Computed values

[HSE06 ΔSCF on r2SCAN geometries] amorphous InGaZnO4 (cooled at 3 K/ps), O atom (neighbours Zn at 2.03 Å (which has 5 O), In at 2.11 Å (5 O), In at 2.19 Å (6 O), Zn at 2.21 Å (5 O)), defect-free, quenched sample 5 (remark: not checked against measurements; a learned potential made the glass): O 1s binding energy relative to the average for oxygen in the defect-free film = -0.83 eV
[PBEsol ΔSCF on r2SCAN+rVV10 geometries] bare Mo(110), O atom (in C10H14CuO4; bonded to C, and to Mo of the surface) of the adsorbed product of the step Cu(acac)2 → Cu(acac)* + acac*, coverage 0.89 per nm² (remark: not checked against measurements; the product may have lower forms): O 1s CLS relative to O coordinated to 2 H in an isolated H2O molecule, with the pre-adsorption surface work function added = -4.19 eV
[PBEsol ΔSCF on r2SCAN+rVV10 geometries] α-cristobalite SiO2(101) with 4.9 single silanols per nm², O atom (in C5MoO5; bonded to C; accepting an H bond from O; one of 4 alike) of the adsorbed product of the step Mo(CO)6 → Mo(CO)5* + CO, coverage 0.61 per nm² (remark: not checked against measurements; the product may have lower forms): core-level O 1s binding-energy shift (relative to O bonded to C in gaseous hexacarbonylmolybdenum) = -1.05 eV
[HSE06 ΔSCF on r2SCAN geometries] amorphous oxide with a metal composition of In:Ga:Zn = 2:1:1, O atom (neighbours Zn at 2.07 Å (which has 4 O), In at 2.15 Å (5 O), In at 2.26 Å (5 O), In at 2.35 Å (6 O)), no defects, quench #5 (remark: not checked against measurements; a learned potential made the glass): O 1s binding energy relative to the average for oxygen in the defect-free film = -0.09 eV
[LAK ΔSCF on r2SCAN geometries] amorphous oxide with a metal composition of In:Ga:Zn = 1:1:2, O atom (of a hydroxyl; neighbours Ga at 1.90 Å (which has 4 O), Zn at 2.07 Å (5 O); H at 0.978 Å; 0.98 Å from the defect) at interstitial H (charge +1; as a hydroxyl; nearest metals Ga at 2.4 Å, Zn at 2.6 Å, Zn at 2.8 Å, Ga at 2.8 Å and In at 3.0 Å) (remark: a learned potential made the glass; without the cell's charged background, about 0.2 eV higher per unit of positive charge): O 1s binding energy relative to the average for oxygen in the defect-free film = 2.17 eV
[r2SCAN ΔSCF] 2H-AlN, Si_Al-O_N associate, charge 0, atom: O with 3 Al at 1.77 to 1.81 Å, part of the defect (remark: such values missed their lab check): O 1s BE shift referenced to the oxygen-on-nitrogen defect with charge +1 = -2.76 eV, initial-state component of the O 1s XPS chemical shift, referenced to oxygen substituting for nitrogen in the +1 charge state = -2.89 eV, final-state contribution to the O 1s core-level shift relative to O on the N site in charge state +1 = 0.13 eV
[RPBE ΔSCF on r2SCAN+rVV10 geometries] bare RuAl(110), O atom (bonded to H and C, and to Ru of the surface) of intact adsorbed acetic acid, coverage 1.00 per nm² (remark: not checked against measurements): O 1s CLS with the bare substrate's work function added, vs. gaseous AcOH (O site bonded to H and C) = -2.27 eV
[HSE06 ΔSCF] non-crystalline ZrO2 layer over a non-crystalline Al2O3 underlayer, O atom (bonded to 2 Al at 1.75 to 2.05 Å and 1 Zr at 2.00 Å; 2.5 Å from the defect's centre; 0.5 Å into the amorphous Al2O3 from the interface) at an O vacancy (charge 0; 0.6 Å into the amorphous ZrO2 from the interface) in a stack (remark: atoms' shifts narrowly missed their lab check; one small model of the interface): O 1s binding energy shift with respect to the same atom without the defect = -0.03 eV
[r2SCAN ΔSCF on HSE06 geometries] HfO2/SiO2 on strained Si0.75Ge0.25(001) lattice-matched in plane to Si, O atom (bonded to 2 Si at 1.61 to 1.62 Å with an angle of 137°; 4.0 Å from the defect's centre; 2.1 Å into the amorphous SiO2 from the SiO2/HfO2 interface nearest the channel's upper face) at interstitial H (charge -1; 2.2 Å into the amorphous SiO2 from the Si0.75Ge0.25/SiO2 interface at the channel's upper face) in a stack (remark: atoms' shifts narrowly missed their lab check; one small model of the interface; the alloy is an ordered stand-in; includes a wider rearrangement of the stack; atoms move off their sites): O 1s binding energy shift with respect to the average peak position within the amorphous SiO2 on top of the channel without the defect = -0.03 eV
[PBEsol ΔSCF on HSE06 geometries] SiO2 on Ge(001), O atom (bonded to 2 Ge at 1.76 Å with an angle of 137°; 0.4 Å into the Ge from the interface) in a stack (remark: atoms' shifts narrowly missed their lab check; one small model of the interface; includes this model's interface dipole): E_B − ⟨E_B⟩ for O 1s (average taken inside the amorphous SiO2) = -1.96 eV, initial-state O 1s CLS (vs. a-SiO2 interior average) = 0.07 eV, final-state (relaxation) component of the O 1s chemical shift referenced to the mean peak position inside the amorphous SiO2 = -2.03 eV
[r2SCAN ΔSCF] amorphous In-Ga oxide (In:Ga = 1:5), O atom (of a hydroxyl; neighbours Ga at 1.83 Å (which has 4 O), Ga at 2.16 Å (4 O); H at 0.976 Å; 0.98 Å from the defect) at an O vacancy holding two H (charge +2; as one H on metal and a hydroxyl; the missing O was bonded to 3 Ga; nearest metals Ga at 2.0 Å, Ga at 2.2 Å, Ga at 2.6 Å, Ga at 3.2 Å and Ga at 3.4 Å) (remark: a learned potential made the glass; without the cell's charged background, about 0.2 eV higher per unit of positive charge): O 1s binding energy relative to the average for oxygen in the defect-free film = 0.77 eV
[r2SCAN ΔSCF on HSE06 geometries] SiO2 on (001)-oriented Si0.75Ge0.25 strained to match the silicon lattice, O atom (bonded to 2 Si at 1.61 Å with an angle of 149°; 3.2 Å from the defect's centre; 0.8 Å into the amorphous SiO2 from the interface) at a Si dangling bond (backed by two Si and one Ge, a model of the Pb1 centre) (charge 0; spin moment 1 μB; 1.0 Å into the Si0.75Ge0.25 from the interface) in a stack (remark: atoms' shifts narrowly missed their lab check; one small model of the interface; the alloy is an ordered stand-in; the mean of any spin-split line): core-level shift (CLS) of O 1s from its mean binding energy inside the pristine (defect-free) amorphous SiO2 = -0.70 eV
[HSE06 ΔSCF on r2SCAN geometries] amorphous oxide with a metal composition of In:Ga:Zn = 4:2:3, O atom (neighbours Ga at 1.84 Å (which has 4 O), Ga at 1.86 Å (4 O), In at 2.12 Å (6 O)), no defects, quench #5 (remark: not checked against measurements; a learned potential made the glass): O 1s binding energy relative to the average for oxygen in the defect-free film = 0.27 eV
[LAK ΔSCF on r2SCAN geometries] am-In2O3, O atom (neighbours In at 2.07 Å (which has 5 O), In at 2.08 Å (6 O), In at 2.09 Å (5 O)), no defects, quench #2 (remark: not checked against measurements; a learned potential made the glass): O 1s binding energy relative to the average for oxygen in the defect-free film = -0.54 eV
[r2SCAN ΔSCF on r2SCAN+rVV10 geometries] hydroxylated (-111) surface of monoclinic ZrO2 with 4.5 bridging OH groups per nm², O atom (in C6H17N2OZr; bonded to H and Zr, and to Zr of the surface) of the adsorbed product of the step O-Zr(NEtMe)3* + H2O → O-Zr(NEtMe)2(OH)* + HNEtMe (earlier: Zr(NEtMe)4 binds at O-H and loses NEtMe as HNEtMe), coverage = 0.75/nm2 (remark: not checked against measurements; the product may have lower forms): E_B(O 1s) − E_B(O 1s of O bonded to 2 H in gas-phase H2O) = -3.37 eV, initial-state contribution to the oxygen 1s chemical shift from oxygen with 2 bonded hydrogen neighbours in H2O vapour = -0.02 eV, final-state contribution to the O 1s core-level shift relative to O bonded to 2 H in gas-phase H2O = -3.35 eV
[r2SCAN ΔSCF] amorphous oxide with a metal composition of In:Ga:Zn = 1:3:2, O atom (neighbours Ga at 1.85 Å (which has 4 O), Ga at 1.93 Å (4 O), Ga at 2.05 Å (5 O)), no defects, quench #2 (remark: not checked against measurements; a learned potential made the glass): O 1s binding energy relative to the average for oxygen in the defect-free film = 0.42 eV
[PBEsol ΔSCF on r2SCAN geometries] wurtzite ZnO in P6_3mc, S_O defect, charge 0, atom: O with 4 Zn at 1.98 Å, 5.2 Å from the defect (remark: such values missed their lab check): O 1s core-electron binding energy shift (ΔCEBE) relative to the pristine lattice = 0.01 eV
[r2SCAN ΔSCF] a-In-Ga-O (cation ratio In:Ga = 1:1), O atom (neighbours In at 2.14 Å (which has 6 O), In at 2.17 Å (6 O), In at 2.21 Å (5 O), In at 2.22 Å (5 O); 3.46 Å from the defect) at an O vacancy holding one H (charge +1; as H on metal; the missing O was bonded to 4 In; nearest metals In at 2.2 Å, In at 2.3 Å, In at 2.4 Å, In at 2.5 Å and In at 3.7 Å) (remark: not checked against measurements; a learned potential made the glass; without the cell's charged background, about 0.2 eV higher per unit of positive charge): O 1s binding energy relative to the average for oxygen in the defect-free film = 0.15 eV
[r2SCAN ΔSCF] beta-Ga2O3 in C2/m, Al on Ga's site next to interstitial Ga, charge +1, on the Ga site with 4 O at 1.84 to 1.87 Å, atom: O with 1 Al at 1.72 Å and 2 Ga at 1.85 to 1.92 Å, 1.7 Å from the defect (remark: such values missed their lab check): O 1s binding energy shift with respect to the corresponding site in the pristine bulk = 0.43 eV, O 1s core-level binding energy shift relative to the average over O sites in the perfect crystal = 0.55 eV, O 1s initial-state CLS vs. the equivalent site in defect-free bulk = 0.16 eV, final-state contribution to the O 1s core-level shift relative to the same site in the perfect crystal = 0.27 eV
[r2SCAN ΔSCF] MIM capacitor with TiN(001) electrodes, amorphous HfO2 and amorphous SiO2 dielectrics and 1.7 added O per nm², O atom (bonded to 1 Al at 1.89 Å, 2 Hf at 2.07 to 2.16 Å and 1 Ti at 2.22 Å; bonded to the added Al; 2.1 Å into the amorphous HfO2 from the electrode's outer plane) at Al on N's site (2.3 Å into the amorphous HfO2 from the electrode's outer plane) in a stack (remark: atoms' shifts narrowly missed their lab check; one small model of the interface; includes a wider rearrangement of the stack; atoms move off their sites): O 1s binding energy shift with respect to the same atom without the defect = 1.35 eV
[r2SCAN ΔSCF] amorphous Ga-Zn oxide (Ga:Zn = 1:1), O atom (of a hydroxyl; neighbours Zn at 1.97 Å (which has 4 O), Zn at 1.98 Å (4 O), Zn at 2.26 Å (4 O); H at 0.973 Å; 0.97 Å from the defect) at interstitial H (charge -1; as a hydroxyl; nearest metals Zn at 2.5 Å, Ga at 2.6 Å, Zn at 2.6 Å, Zn at 2.6 Å and Zn at 2.6 Å) (remark: a learned potential made the glass; it may ionize in a larger cell; metals trap two of the electrons, and in HSE06 such forms are almost never as stable as charge +1; includes a lasting rearrangement of the glass; without the cell's charged background, about 0.2 eV higher per unit of positive charge): O 1s binding energy relative to the average for oxygen in the defect-free film = 1.22 eV
[r2SCAN ΔSCF on HSE06 geometries] monoclinic HfO2(001) film on an amorphous SiO2 substrate, O atom (bonded to 3 Hf at 2.03 to 2.24 Å; 2.2 Å from the defect's centre; 2.9 Å into the monoclinic HfO2 from the interface) at an O vacancy (charge +2; 1.8 Å into the monoclinic HfO2 from the interface) in a stack (remark: atoms' shifts narrowly missed their lab check; one small model of the interface; atoms move off their sites): O 1s binding energy shift with respect to the same atom without the defect = 0.77 eV
[LAK ΔSCF on r2SCAN geometries] amorphous In-Ga-Zn oxide (In:Ga:Zn = 4:1:1), O atom (neighbours In at 2.10 Å (which has 5 O), In at 2.12 Å (6 O), In at 2.26 Å (6 O), In at 2.28 Å (5 O); 3.62 Å from the defect) at interstitial H (charge -1; as H on metal; nearest metals Zn at 1.7 Å, In at 2.1 Å, Ga at 2.2 Å, In at 3.2 Å and In at 3.7 Å) (remark: not checked against measurements; a learned potential made the glass; usually not the lowest form at this charge; includes a lasting rearrangement of the glass; without the cell's charged background, about 0.2 eV higher per unit of positive charge): O 1s binding energy relative to the average for oxygen in the defect-free film = 0.05 eV
[r2SCAN ΔSCF] sapphire (Al2O3), H_i-C_O associate, charge +1, atom: O with 1 C at 1.71 Å and 3 Al at 1.84 to 2.04 Å, 1.7 Å from the defect (remark: such values missed their lab check): O 1s core-electron binding energy shift (ΔCEBE) relative to the pristine lattice = 1.33 eV, initial-state term of ΔE_B(O 1s) (defective minus perfect crystal) = 2.03 eV, final-state relaxation contribution to the O 1s BE shift from the perfect-lattice value = -0.70 eV
[PBEsol ΔSCF on r2SCAN geometries] monoclinic HfO2(010) between W(110) electrodes with 5.6 more O per nm², O atom (bonded to 3 Hf at 2.04 to 2.12 Å; 2.8 Å from the defect's centre; 4.5 Å into the monoclinic HfO2(010) from the electrode's outer plane) at Cl on O's site (2.1 Å into the monoclinic HfO2(010) from the electrode's outer plane) in a stack (remark: atoms' shifts narrowly missed their lab check; one small model of the interface; includes a wider rearrangement of the stack; atoms move off their sites; the shift's zero is unsure by a few tenths of an eV): ΔBE(O 1s) vs. the defect-free m-HfO2(010) mean at 3–5.5 Å from the metal = -0.08 eV, initial-state term of ΔE_B(O 1s) relative to the mean E_B at 3–5.5 Å from the metal in defect-free monoclinic HfO2(010) = -0.09 eV, O 1s core-level shift due to final-state effects, taking as reference the mean line 3 to 5.5 Å from the metal in the defect-free monoclinic HfO2(010) film = 0.01 eV
[PBEsol ΔSCF on HSE06 geometries] Si4O5N2 film on the Si(001) substrate, O atom (bonded to 2 Si at 1.64 Å with an angle of 176°; 1.0 Å from the defect's centre; 1.0 Å into the Si from the interface) at a Si vacancy (charge -2; 0.6 Å into the Si from the interface) in a stack (remark: atoms' shifts narrowly missed their lab check; one small model of the interface; atoms move off their sites): O 1s binding energy shift with respect to the same atom without the defect = -1.20 eV, O 1s core-level shift in the initial-state approximation, with respect to the same atom in the absence of the defect = -0.59 eV, final-state (screening) contribution to the O 1s binding energy shift relative to the same atom in the defect-free structure = -0.61 eV
[r2SCAN ΔSCF] amorphous oxide with a metal composition of In:Ga:Zn = 1:2:1, O atom (neighbours Ga at 1.92 Å (which has 4 O), Zn at 1.99 Å (4 O), Ga at 2.06 Å (3 O), In at 2.39 Å (6 O); 3.6 Å from the defect) at an O vacancy (charge 0; the missing O was bonded to 3 Ga; nearest metals Ga at 1.6 Å, Ga at 1.8 Å, Ga at 2.4 Å, Zn at 2.7 Å and Ga at 3.5 Å) (remark: not checked against measurements; a learned potential made the glass): O 1s binding energy relative to the average for oxygen in the defect-free film = 0.59 eV
[r2SCAN ΔSCF] MgO in Fm-3m, H_i-H_i associate, charge 0, atom: O with 1 H at 1.11 Å and 3 Mg at 1.92 to 1.93 Å, 1.1 Å from the defect (remark: such values missed their lab check): O 1s core-electron binding energy shift (ΔCEBE) relative to the pristine lattice = -0.21 eV, initial-state term of ΔE_B(O 1s) (defective minus perfect crystal) = -0.24 eV, final-state relaxation contribution to the O 1s BE shift from the perfect-lattice value = 0.03 eV
[PBEsol ΔSCF on r2SCAN+rVV10 geometries] bare bixbyite Y2O3(111), O atom (in C2H3O2; bonded to C, and to 2 Y of the surface) of reacted acetic acid (split into C2H3O2 (on Y) and H (on O)), coverage 0.52 per nm² (remark: not checked against measurements; other products may be lower): chemical shift ΔE_b of the oxygen 1s binding energy relative to oxygen bonded to carbon in AcOH vapour = -1.44 eV
[r2SCAN ΔSCF on r2SCAN+rVV10 geometries] (0001) surface of β-Si3N4 with NH2 and NH coverages of 6.0 and 6.0 nm⁻², O atom (in C2H4O; bonded to C, and to Si of the surface; accepting an H bond from N) of reacted MeCHO (turned into C2H6NO (with NH2 from the slab, on Si)), coverage = 0.67/nm2 (remark: not checked against measurements; other products may be lower): core-level O 1s binding-energy shift (relative to O bonded to C in gaseous MeCHO) = -3.10 eV, initial-state part of the O 1s shift (relative to O bonded to C in gaseous MeCHO) = -1.23 eV, final-state (screening) part of the O 1s shift (relative to O bonded to C in gaseous MeCHO) = -1.87 eV
[LAK ΔSCF on r2SCAN geometries] amorphous In-Ga oxide (In:Ga = 2:1), O atom (neighbours Ga at 1.83 Å (which has 4 O), Ga at 1.96 Å (6 O), In at 2.16 Å (6 O)), defect-free, quenched sample 2 (remark: not checked against measurements; a learned potential made the glass): O 1s binding energy relative to the average for oxygen in the defect-free film = 0.63 eV
[LAK ΔSCF on r2SCAN geometries] amorphous Ga-Zn oxide (Ga:Zn = 1:2), O atom (neighbours Ga at 1.81 Å (which has 4 O), Zn at 1.91 Å (4 O), Zn at 1.93 Å (4 O); 3.76 Å from the defect) at an O vacancy (charge 0; the missing O was bonded to 2 Ga and 1 Zn; nearest metals Ga at 1.6 Å, Ga at 1.6 Å, Zn at 2.9 Å, Zn at 3.4 Å and Zn at 3.4 Å) (remark: not checked against measurements; a learned potential made the glass; includes a lasting rearrangement of the glass): O 1s binding energy relative to the average for oxygen in the defect-free film = 0.15 eV